Calculated properties

With SevenNet-0 (machine-learned potential), we obtain for WCuSrBaO6 (I-4) (remark: doubtful) an energy of mixing from Sr2CuWO6 and Ba2CuWO6 in the I4/m structure of 10.07 meV/atom.